Simulation summary

compound & case & method & remark & ⁷¹Ga quadrupolar coupling constant C_Q [MHz] \\
\hline
amorphous Ga-Zn oxide (Ga:Zn = 5:1) & Ga atom (bonded to 6 O; 3.92 Å from the defect) at interstitial H (charge +1; as a hydroxyl; nearest metals Ga at 2.3 Å, Ga at 2.8 Å, Ga at 2.9 Å, Zn at 2.9 Å and Ga at 3.1 Å) & HSE06 on r2SCAN geometries & such values missed their lab check; a learned potential made the glass & 5.1 \\